{"formula": "Co + Ta system (two neutral atoms in free space)", "case": "pair energy minus the sum of the isolated-atom energies, lowest state found", "xc": "scalar-relativistic LDA", "remark": "not checked against measurements", "two-body interaction energy at 0.7 Å separation [eV]": 682.6, "two-body interaction energy at 0.8 Å separation [eV]": 374.4, "two-body interaction energy at 0.9 Å separation [eV]": 211.2}
{"formula": "Mg + Cs system (two neutral atoms in free space)", "case": "pair energy minus the sum of the isolated-atom energies, lowest state found", "xc": "scalar-relativistic Hartree-Fock", "remark": "not checked against measurements", "two-body interaction energy at 1.8 Å separation [eV]": 11.91, "two-body interaction energy at 2 Å separation [eV]": 7.300, "two-body interaction energy at 2.2 Å separation [eV]": 4.803, "two-body interaction energy at 2.4 Å separation [eV]": 3.277, "two-body interaction energy at 2.6 Å separation [eV]": 2.296, "two-body interaction energy at 2.8 Å separation [eV]": 1.643}
{"formula": "Co + Kr system (two neutral atoms in free space)", "case": "pair energy minus the sum of the isolated-atom energies, lowest state found", "xc": "scalar-relativistic MP2", "remark": "not checked against measurements", "two-body interaction energy at 0.35 Å separation [eV]": 4383.4, "two-body interaction energy at 0.4 Å separation [eV]": 3001.9, "two-body interaction energy at 0.45 Å separation [eV]": 2140.9, "two-body interaction energy at 0.5 Å separation [eV]": 1570.6, "two-body interaction energy at 0.6 Å separation [eV]": 878.3, "two-body interaction energy at 0.7 Å separation [eV]": 514.7}
{"formula": "an isolated pair of neutral As and Pt atoms", "case": "lowest electronic state found, relative to the separate atoms", "xc": "scalar-relativistic r2SCAN", "remark": "not checked against measurements; lacks spin-orbit coupling, which matters here", "two-body interaction energy at 1.1 Å separation [eV]": 125.7, "two-body interaction energy at 1.2 Å separation [eV]": 77.02, "two-body interaction energy at 1.3 Å separation [eV]": 46.25, "two-body interaction energy at 1.4 Å separation [eV]": 26.88, "two-body interaction energy at 1.5 Å separation [eV]": 14.61, "two-body interaction energy at 1.6 Å separation [eV]": 6.853}
{"formula": "H + Al system (two neutral atoms in free space)", "case": "pair energy minus the sum of the isolated-atom energies, lowest state found", "xc": "scalar-relativistic r2SCAN", "remark": "not checked against measurements", "two-body interaction energy at 0.6 Å separation [eV]": 33.18, "two-body interaction energy at 0.7 Å separation [eV]": 20.88, "two-body interaction energy at 0.8 Å separation [eV]": 12.51, "two-body interaction energy at 0.9 Å separation [eV]": 6.874, "two-body interaction energy at 1 Å separation [eV]": 3.116, "two-body interaction energy at 1.1 Å separation [eV]": 0.645}
{"formula": "As + Sr system (two neutral atoms in free space)", "case": "pair energy minus the sum of the isolated-atom energies, lowest state found", "xc": "scalar-relativistic CCSD(T)", "remark": "not checked against measurements", "two-body interaction energy at 0.4 Å separation [eV]": 3786.6, "two-body interaction energy at 0.45 Å separation [eV]": 2703.0, "two-body interaction energy at 0.5 Å separation [eV]": 1998.5, "two-body interaction energy at 0.6 Å separation [eV]": 1107.5, "two-body interaction energy at 0.7 Å separation [eV]": 622.7, "two-body interaction energy at 0.8 Å separation [eV]": 376.8}
{"formula": "Ru + Lu system (two neutral atoms in free space)", "case": "pair energy minus the sum of the isolated-atom energies, lowest state found", "xc": "scalar-relativistic LDA", "remark": "not checked against measurements", "two-body interaction energy at 0.8 Å separation [eV]": 590.7, "two-body interaction energy at 0.9 Å separation [eV]": 343.0, "two-body interaction energy at 1 Å separation [eV]": 200.6, "two-body interaction energy at 1.1 Å separation [eV]": 117.9, "two-body interaction energy at 1.2 Å separation [eV]": 68.56, "two-body interaction energy at 1.3 Å separation [eV]": 38.56}
{"formula": "Ne + Xe system (two neutral atoms in free space)", "case": "pair energy minus the sum of the isolated-atom energies, lowest state found", "xc": "scalar-relativistic CCSD(T)", "remark": "the same calculation in r2SCAN missed its lab check on noble gases' repulsion below 80 eV", "two-body interaction energy at 0.6 Å separation [eV]": 614.8, "two-body interaction energy at 0.7 Å separation [eV]": 384.9, "two-body interaction energy at 0.8 Å separation [eV]": 242.7, "two-body interaction energy at 0.9 Å separation [eV]": 151.6, "two-body interaction energy at 1 Å separation [eV]": 96.04, "two-body interaction energy at 1.1 Å separation [eV]": 62.64}
{"formula": "S + Sb system (two neutral atoms in free space)", "case": "pair energy minus the sum of the isolated-atom energies, lowest state found", "xc": "scalar-relativistic ωB97M-V", "remark": "not checked against measurements", "two-body interaction energy at 2 Å separation [eV]": -2.870, "two-body interaction energy at 2.2 Å separation [eV]": -3.498}
{"formula": "an isolated pair of neutral H and Os atoms", "case": "lowest electronic state found, relative to the separate atoms", "xc": "scalar-relativistic MP2", "remark": "not checked against measurements; lacks spin-orbit coupling, which matters here", "two-body interaction energy at 0.45 Å separation [eV]": 178.8, "two-body interaction energy at 0.5 Å separation [eV]": 130.7, "two-body interaction energy at 0.6 Å separation [eV]": 71.90, "two-body interaction energy at 0.7 Å separation [eV]": 40.48, "two-body interaction energy at 0.8 Å separation [eV]": 22.75, "two-body interaction energy at 0.9 Å separation [eV]": 12.27}
{"formula": "H + Mg system (two neutral atoms in free space)", "case": "pair energy minus the sum of the isolated-atom energies, lowest state found", "xc": "scalar-relativistic MP2", "remark": "not checked against measurements", "two-body interaction energy at 1.2 Å separation [eV]": 1.068, "two-body interaction energy at 1.3 Å separation [eV]": 0.022, "two-body interaction energy at 1.4 Å separation [eV]": -0.641}
{"formula": "O + Na system (two neutral atoms in free space)", "case": "pair energy minus the sum of the isolated-atom energies, lowest state found", "xc": "scalar-relativistic Hartree-Fock", "remark": "not checked against measurements", "two-body interaction energy at 1.3 Å separation [eV]": 6.244, "two-body interaction energy at 1.4 Å separation [eV]": 3.339, "two-body interaction energy at 1.5 Å separation [eV]": 1.519, "two-body interaction energy at 1.6 Å separation [eV]": 0.419}
{"formula": "Sn + Ba system (two neutral atoms in free space)", "case": "pair energy minus the sum of the isolated-atom energies, lowest state found", "xc": "scalar-relativistic LDA", "remark": "not checked against measurements", "two-body interaction energy at 2.4 Å separation [eV]": -0.231, "two-body interaction energy at 2.6 Å separation [eV]": -1.107, "two-body interaction energy at 2.8 Å separation [eV]": -1.623}
{"formula": "C + Te system (two neutral atoms in free space)", "case": "pair energy minus the sum of the isolated-atom energies, lowest state found", "xc": "scalar-relativistic ωB97M-V", "remark": "not checked against measurements", "two-body interaction energy at 1 Å separation [eV]": 60.34, "two-body interaction energy at 1.1 Å separation [eV]": 37.12, "two-body interaction energy at 1.2 Å separation [eV]": 21.33, "two-body interaction energy at 1.3 Å separation [eV]": 10.85, "two-body interaction energy at 1.4 Å separation [eV]": 4.096, "two-body interaction energy at 1.5 Å separation [eV]": -0.097}
{"formula": "S + Sr system (two neutral atoms in free space)", "case": "pair energy minus the sum of the isolated-atom energies, lowest state found", "xc": "scalar-relativistic PBE0", "remark": "not checked against measurements", "two-body interaction energy at 0.5 Å separation [eV]": 1191.4, "two-body interaction energy at 0.6 Å separation [eV]": 675.2, "two-body interaction energy at 0.7 Å separation [eV]": 420.0, "two-body interaction energy at 0.8 Å separation [eV]": 276.3, "two-body interaction energy at 0.9 Å separation [eV]": 184.7, "two-body interaction energy at 1 Å separation [eV]": 122.9}
{"formula": "C + Lu system (two neutral atoms in free space)", "case": "pair energy minus the sum of the isolated-atom energies, lowest state found", "xc": "scalar-relativistic r2SCAN", "remark": "not checked against measurements", "two-body interaction energy at 1.1 Å separation [eV]": 21.89, "two-body interaction energy at 1.2 Å separation [eV]": 12.03, "two-body interaction energy at 1.3 Å separation [eV]": 5.929, "two-body interaction energy at 1.4 Å separation [eV]": 2.130, "two-body interaction energy at 1.5 Å separation [eV]": -0.272, "two-body interaction energy at 1.6 Å separation [eV]": -1.748}
{"formula": "Mg + Ca system (two neutral atoms in free space)", "case": "pair energy minus the sum of the isolated-atom energies, lowest state found", "xc": "scalar-relativistic r2SCAN", "remark": "not checked against measurements", "two-body interaction energy at 0.4 Å separation [eV]": 1119.7, "two-body interaction energy at 0.45 Å separation [eV]": 810.6, "two-body interaction energy at 0.5 Å separation [eV]": 596.1, "two-body interaction energy at 0.6 Å separation [eV]": 344.0, "two-body interaction energy at 0.7 Å separation [eV]": 216.2, "two-body interaction energy at 0.8 Å separation [eV]": 146.2}
{"formula": "Cd + Ir system (two neutral atoms in free space)", "case": "pair energy minus the sum of the isolated-atom energies, lowest state found", "xc": "scalar-relativistic ωB97M-V", "remark": "not checked against measurements; lacks spin-orbit coupling, which matters here", "two-body interaction energy at 1.1 Å separation [eV]": 181.4, "two-body interaction energy at 1.2 Å separation [eV]": 117.8, "two-body interaction energy at 1.3 Å separation [eV]": 76.72, "two-body interaction energy at 1.4 Å separation [eV]": 50.09, "two-body interaction energy at 1.5 Å separation [eV]": 32.76, "two-body interaction energy at 1.6 Å separation [eV]": 21.35}
{"formula": "Na + Cu system (two neutral atoms in free space)", "case": "pair energy minus the sum of the isolated-atom energies, lowest state found", "xc": "scalar-relativistic ωB97M-V", "remark": "not checked against measurements", "two-body interaction energy at 0.15 Å separation [eV]": 10725.6, "two-body interaction energy at 0.2 Å separation [eV]": 6123.2, "two-body interaction energy at 0.25 Å separation [eV]": 3896.2, "two-body interaction energy at 0.3 Å separation [eV]": 2578.3, "two-body interaction energy at 0.35 Å separation [eV]": 1731.0, "two-body interaction energy at 0.4 Å separation [eV]": 1197.8}
{"formula": "Ne + Sn system (two neutral atoms in free space)", "case": "pair energy minus the sum of the isolated-atom energies, lowest state found", "xc": "scalar-relativistic r2SCAN", "remark": "not checked against measurements", "two-body interaction energy at 1.8 Å separation [eV]": 2.516, "two-body interaction energy at 2 Å separation [eV]": 1.101, "two-body interaction energy at 2.2 Å separation [eV]": 0.469, "two-body interaction energy at 2.4 Å separation [eV]": 0.183, "two-body interaction energy at 2.6 Å separation [eV]": 0.057, "two-body interaction energy at 2.8 Å separation [eV]": 0.004}
{"formula": "Ge + Pb system (two neutral atoms in free space)", "case": "pair energy minus the sum of the isolated-atom energies, lowest state found", "xc": "scalar-relativistic Hartree-Fock", "remark": "not checked against measurements", "two-body interaction energy at 0.8 Å separation [eV]": 584.8, "two-body interaction energy at 0.9 Å separation [eV]": 360.1, "two-body interaction energy at 1 Å separation [eV]": 223.0}
{"formula": "Na + Fe system (two neutral atoms in free space)", "case": "pair energy minus the sum of the isolated-atom energies, lowest state found", "xc": "scalar-relativistic MP2", "remark": "not checked against measurements", "two-body interaction energy at 0.45 Å separation [eV]": 785.6, "two-body interaction energy at 0.5 Å separation [eV]": 569.2, "two-body interaction energy at 0.6 Å separation [eV]": 322.6, "two-body interaction energy at 0.7 Å separation [eV]": 198.1, "two-body interaction energy at 0.8 Å separation [eV]": 127.3, "two-body interaction energy at 0.9 Å separation [eV]": 81.47}
{"formula": "Ar + Ag system (two neutral atoms in free space)", "case": "pair energy minus the sum of the isolated-atom energies, lowest state found", "xc": "scalar-relativistic r2SCAN", "remark": "not checked against measurements", "two-body interaction energy at 1.2 Å separation [eV]": 53.04, "two-body interaction energy at 1.3 Å separation [eV]": 35.54, "two-body interaction energy at 1.4 Å separation [eV]": 23.78, "two-body interaction energy at 1.5 Å separation [eV]": 15.85, "two-body interaction energy at 1.6 Å separation [eV]": 10.54, "two-body interaction energy at 1.8 Å separation [eV]": 4.673}
{"formula": "Ca + As system (two neutral atoms in free space)", "case": "pair energy minus the sum of the isolated-atom energies, lowest state found", "xc": "scalar-relativistic PBE0", "remark": "not checked against measurements", "two-body interaction energy at 1.1 Å separation [eV]": 74.77, "two-body interaction energy at 1.2 Å separation [eV]": 48.94, "two-body interaction energy at 1.3 Å separation [eV]": 32.30, "two-body interaction energy at 1.4 Å separation [eV]": 21.57, "two-body interaction energy at 1.5 Å separation [eV]": 14.56, "two-body interaction energy at 1.6 Å separation [eV]": 9.759}
{"formula": "He + Rb system (two neutral atoms in free space)", "case": "pair energy minus the sum of the isolated-atom energies, lowest state found", "xc": "scalar-relativistic CCSD(T)", "remark": "not checked against measurements", "two-body interaction energy at 0.07 Å separation [eV]": 8898.6, "two-body interaction energy at 0.1 Å separation [eV]": 5216.4, "two-body interaction energy at 0.125 Å separation [eV]": 3629.7, "two-body interaction energy at 0.15 Å separation [eV]": 2635.4, "two-body interaction energy at 0.2 Å separation [eV]": 1517.0, "two-body interaction energy at 0.25 Å separation [eV]": 960.7}
{"formula": "Cu + Pt system (two neutral atoms in free space)", "case": "pair energy minus the sum of the isolated-atom energies, lowest state found", "xc": "scalar-relativistic Hartree-Fock", "remark": "not checked against measurements", "two-body interaction energy at 0.8 Å separation [eV]": 446.3, "two-body interaction energy at 0.9 Å separation [eV]": 267.8}
{"formula": "Si + Ga system (two neutral atoms in free space)", "case": "pair energy minus the sum of the isolated-atom energies, lowest state found", "xc": "scalar-relativistic LDA", "remark": "not checked against measurements", "two-body interaction energy at 0.2 Å separation [eV]": 8261.2, "two-body interaction energy at 0.25 Å separation [eV]": 5174.0, "two-body interaction energy at 0.3 Å separation [eV]": 3378.4, "two-body interaction energy at 0.35 Å separation [eV]": 2275.5, "two-body interaction energy at 0.4 Å separation [eV]": 1583.3, "two-body interaction energy at 0.45 Å separation [eV]": 1140.1}
{"formula": "an isolated pair of neutral C and S atoms", "case": "lowest electronic state found, relative to the separate atoms", "xc": "scalar-relativistic PBE0", "remark": "not checked against measurements", "two-body interaction energy at 0.35 Å separation [eV]": 702.3, "two-body interaction energy at 0.4 Å separation [eV]": 498.4, "two-body interaction energy at 0.45 Å separation [eV]": 363.4, "two-body interaction energy at 0.5 Å separation [eV]": 272.2, "two-body interaction energy at 0.6 Å separation [eV]": 164.1, "two-body interaction energy at 0.7 Å separation [eV]": 105.5}
{"formula": "He + Ar system (two neutral atoms in free space)", "case": "pair energy minus the sum of the isolated-atom energies, lowest state found", "xc": "scalar-relativistic LDA", "remark": "the same calculation in r2SCAN missed its lab check on noble gases' repulsion below 80 eV", "two-body interaction energy at 1.2 Å separation [eV]": 9.969, "two-body interaction energy at 1.3 Å separation [eV]": 7.122, "two-body interaction energy at 1.4 Å separation [eV]": 5.018, "two-body interaction energy at 1.5 Å separation [eV]": 3.488, "two-body interaction energy at 1.6 Å separation [eV]": 2.393, "two-body interaction energy at 1.8 Å separation [eV]": 1.078}
{"formula": "an isolated pair of neutral Zr and Os atoms", "case": "lowest electronic state found, relative to the separate atoms", "xc": "scalar-relativistic MP2", "remark": "not checked against measurements; lacks spin-orbit coupling, which matters here; less sure, as one determinant describes the pair poorly", "two-body interaction energy at 1.3 Å separation [eV]": 43.24, "two-body interaction energy at 1.4 Å separation [eV]": 22.14}
{"formula": "an isolated pair of neutral Ar and Te atoms", "case": "lowest electronic state found, relative to the separate atoms", "xc": "scalar-relativistic CCSD(T)", "remark": "not checked against measurements", "two-body interaction energy at 0.4 Å separation [eV]": 3068.7, "two-body interaction energy at 0.45 Å separation [eV]": 2236.0, "two-body interaction energy at 0.5 Å separation [eV]": 1681.1, "two-body interaction energy at 0.6 Å separation [eV]": 994.5, "two-body interaction energy at 0.7 Å separation [eV]": 594.9, "two-body interaction energy at 0.8 Å separation [eV]": 375.8}
{"formula": "an isolated pair of neutral He and Cu atoms", "case": "lowest electronic state found, relative to the separate atoms", "xc": "scalar-relativistic Hartree-Fock", "remark": "not checked against measurements", "two-body interaction energy at 2 Å separation [eV]": 0.666, "two-body interaction energy at 2.2 Å separation [eV]": 0.530, "two-body interaction energy at 2.4 Å separation [eV]": 0.333, "two-body interaction energy at 2.6 Å separation [eV]": 0.210, "two-body interaction energy at 2.8 Å separation [eV]": 0.131}